crystal	symmetry	functional	result
TlBiI₄	C2/c	r2SCAN+rVV10	occupation n_6s per Tl atom 2.0; normalized first moment of the occupied Tl 6s projected density of states about the VBM -4.08 eV; occupation n_6p per Tl atom 1.0; occupation n_6s per Bi atom 2.0; normalized first moment of the occupied Bi 6s projected density of states about the VBM -10.49 eV; occupation n_6p per Bi atom 2.3
LiLa₂FeO₆	R-3	r2SCAN+U	occupation n_5d per La atom 1.1; normalized first moment of the occupied La 5d projected density of states about the VBM -2.46 eV; occupation n_4f per La atom 0.2; normalized first moment of the occupied La 4f projected density of states about the VBM -1.59 eV; occupation n_3d per Fe atom 5.6; normalized first moment of the occupied Fe 3d projected density of states about the VBM -5.34 eV
Cu₃AsS	P2₁/m	r²SCAN	occupation n_3d per Cu atom 9.7; centroid of the occupied Cu 3d PDOS (E_F = 0) -3.00 eV; occupation n_4s per As atom 1.7; centroid of the occupied As 4s PDOS (E_F = 0) -11.62 eV; occupation n_4p per As atom 4.1; centroid of the occupied As 4p PDOS (E_F = 0) -3.85 eV
Ba7Sc(BO3)6	R-3	r²SCAN	occupation n_5p per Ba atom 5.9; centroid of the occupied Ba 5p PDOS (E_F = 0) -10.49 eV; occupation n_3d per Sc atom 1.2; centroid of the occupied Sc 3d PDOS (E_F = 0) -3.30 eV; occupation n_2p per B atom 1.1; centroid of the occupied B 2p PDOS (E_F = 0) -3.88 eV
Ta₄GaGe	P4/mcc	r²SCAN	occupation n_4s per Ge atom 1.2; centroid of the occupied Ge 4s PDOS (E_F = 0) -10.32 eV; occupation n_4p per Ge atom 2.9; centroid of the occupied Ge 4p PDOS (E_F = 0) -4.58 eV
Ba₅Bi₃F	I4/mcm	r2SCAN+rVV10	occupation n_5p per Ba atom 6.0; normalized first moment of the occupied Ba 5p projected density of states about the VBM -13.97 eV; occupation n_6s per Bi atom 1.8; normalized first moment of the occupied Bi 6s projected density of states about the VBM -9.74 eV; occupation n_6p per Bi atom 4.8; normalized first moment of the occupied Bi 6p projected density of states about the VBM -1.25 eV
Mo6GaAl	Pm-3	r²SCAN	occupation n_3p per Al atom 2.2; centroid of the occupied Al 3p PDOS (E_F = 0) -3.30 eV
Au₃In₂Sb₂	C2/m	r²SCAN	occupation n_5s per Sb atom 1.8; centroid of the occupied Sb 5s PDOS (E_F = 0) -9.51 eV; occupation n_5p per Sb atom 3.4; centroid of the occupied Sb 5p PDOS (E_F = 0) -3.46 eV
La₄RuPt	C2/c	r²SCAN	occupation n_5d per Pt atom 8.9; centroid of the occupied Pt 5d PDOS (E_F = 0) -3.62 eV
C₁₆H₁₈S₂	P-1	r2SCAN+rVV10	occupation n_2p per C atom 3.1; occupation n_1s per H atom 0.7; normalized first moment of the occupied H 1s projected density of states about the VBM -5.86 eV; occupation n_3p per S atom 4.1; normalized first moment of the occupied S 3p projected density of states about the VBM -2.97 eV
AgCoF₄	Cmmm	r2SCAN+U	occupation n_4d per Ag atom 9.9; normalized first moment of the occupied Ag 4d projected density of states about the VBM -0.99 eV; occupation n_3d per Co atom 6.7; normalized first moment of the occupied Co 3d projected density of states about the VBM -5.66 eV; occupation n_2p per F atom 5.7; normalized first moment of the occupied F 2p projected density of states about the VBM -4.15 eV
Rb₂KV₂F₇	I4/mmm	r2SCAN+U	occupation n_4p per Rb atom 6.0; normalized first moment of the occupied Rb 4p projected density of states about the VBM -11.74 eV; occupation n_3p per K atom 6.0; normalized first moment of the occupied K 3p projected density of states about the VBM -14.36 eV; occupation n_3d per V atom 3.4; normalized first moment of the occupied V 3d projected density of states about the VBM -0.81 eV
MgZr₃Co₈	R3m	r²SCAN	occupation n_4d per Zr atom 3.3; centroid of the occupied Zr 4d PDOS (E_F = 0) -2.60 eV; occupation n_3d per Co atom 7.8; centroid of the occupied Co 3d PDOS (E_F = 0) -2.45 eV
Mg₅PdZn₂	I4/mcm	r²SCAN	occupation n_4d per Pd atom 9.7; centroid of the occupied Pd 4d PDOS (E_F = 0) -3.03 eV; occupation n_3d per Zn atom 10; centroid of the occupied Zn 3d PDOS (E_F = 0) -7.72 eV
C₈H₇ClO	P2₁2₁2₁	r2SCAN+rVV10	occupation n_3p per Cl atom 5.1; normalized first moment of the occupied Cl 3p projected density of states about the VBM -3.10 eV
ZrTiCSe	P-3m1	r²SCAN	occupation n_4p per Se atom 4.6; centroid of the occupied Se 4p PDOS (E_F = 0) -4.60 eV
Sc₄HfGa₅	P4/mmm	r²SCAN	occupation n_4p per Ga atom 2.4; centroid of the occupied Ga 4p PDOS (E_F = 0) -2.74 eV
La2Pt4CuSn3	P-4m2	r²SCAN	occupation n_5d per La atom 2.0; centroid of the occupied La 5d PDOS (E_F = 0) -2.47 eV; occupation n_4f per La atom 0.2; centroid of the occupied La 4f PDOS (E_F = 0) -1.87 eV; occupation n_5d per Pt atom 9.1; centroid of the occupied Pt 5d PDOS (E_F = 0) -3.39 eV
Y₂PdSb₂	P6₃mc	r2SCAN+rVV10	occupation n_5p per Sb atom 3.8; centroid of the occupied Sb 5p PDOS (E_F = 0) -3.26 eV
La₃Ni₈Zn	R3m	r²SCAN	occupation n_5d per La atom 2.7; centroid of the occupied La 5d PDOS (E_F = 0) -2.87 eV; occupation n_4f per La atom 0.3; centroid of the occupied La 4f PDOS (E_F = 0) -1.88 eV; occupation n_3d per Ni atom 8.9; centroid of the occupied Ni 3d PDOS (E_F = 0) -1.83 eV
La₂Au₃Sn₆	Cmcm	r²SCAN	occupation n_5s per Sn atom 1.5; centroid of the occupied Sn 5s PDOS (E_F = 0) -7.43 eV; occupation n_5p per Sn atom 2.7; centroid of the occupied Sn 5p PDOS (E_F = 0) -2.90 eV
RbKPtSe₂	Imm2	r2SCAN+rVV10	occupation n_4p per Se atom 4.8; normalized first moment of the occupied Se 4p projected density of states about the VBM -2.64 eV
YBi₃O₆	R-3	r²SCAN	occupation n_2p per O atom 5.0; normalized first moment of the occupied O 2p projected density of states about the VBM -2.34 eV
Ru₂HfAl	Fm-3m	r²SCAN	occupation n_4d per Ru atom 7.5; centroid of the occupied Ru 4d PDOS (E_F = 0) -2.01 eV; occupation n_5d per Hf atom 2.9; centroid of the occupied Hf 5d PDOS (E_F = 0) -2.57 eV; occupation n_3p per Al atom 2.1; centroid of the occupied Al 3p PDOS (E_F = 0) -3.12 eV
Sr₂MgCl₆	P2₁/c	r2SCAN+rVV10	occupation n_3p per Cl atom 5.8; normalized first moment of the occupied Cl 3p projected density of states about the VBM -1.30 eV
Ba₃Ag₂Ga₄	C2/m	r²SCAN	occupation n_4p per Ga atom 2.7; centroid of the occupied Ga 4p PDOS (E_F = 0) -1.84 eV
VPt₁₂Zn₃	P4/mmm	r²SCAN	occupation n_3d per V atom 3.8; centroid of the occupied V 3d PDOS (E_F = 0) -2.35 eV; occupation n_5d per Pt atom 9.0; centroid of the occupied Pt 5d PDOS (E_F = 0) -3.49 eV; occupation n_3d per Zn atom 10; centroid of the occupied Zn 3d PDOS (E_F = 0) -7.08 eV
HfPd₃Ga₂	P-3m1	r²SCAN	occupation n_4p per Ga atom 2.3; centroid of the occupied Ga 4p PDOS (E_F = 0) -3.72 eV
CsCeAuSe₃	Cmcm	r2SCAN+rVV10	occupation n_5p per Cs atom 6.0; normalized first moment of the occupied Cs 5p projected density of states about the VBM -8.15 eV; occupation n_5d per Ce atom 2.2; occupation n_4f per Ce atom 1.1; normalized first moment of the occupied Ce 4f projected density of states about the VBM -0.78 eV; occupation n_5d per Au atom 9.6
C₂₂H₁₈CuN₂O₁₈Yb₂	P-1	r2SCAN+rVV10	occupation n_2p per N atom 3.4; normalized first moment of the occupied N 2p projected density of states about the VBM -5.21 eV; occupation n_1s per H atom 0.6; normalized first moment of the occupied H 1s projected density of states about the VBM -5.80 eV; occupation n_5d per Yb atom 1.1; normalized first moment of the occupied Yb 5d projected density of states about the VBM -4.82 eV
Y₂Au₅Zn₅	Pmmm	r²SCAN	occupation n_4d per Y atom 2.3; centroid of the occupied Y 4d PDOS (E_F = 0) -2.61 eV; occupation n_5d per Au atom 9.7; centroid of the occupied Au 5d PDOS (E_F = 0) -5.15 eV; occupation n_3d per Zn atom 10; centroid of the occupied Zn 3d PDOS (E_F = 0) -7.67 eV
SnP	I4mm	r²SCAN	occupation n_5s per Sn atom 1.5; centroid of the occupied Sn 5s PDOS (E_F = 0) -7.14 eV; occupation n_5p per Sn atom 2.1; occupation n_3p per P atom 3.7; centroid of the occupied P 3p PDOS (E_F = 0) -3.66 eV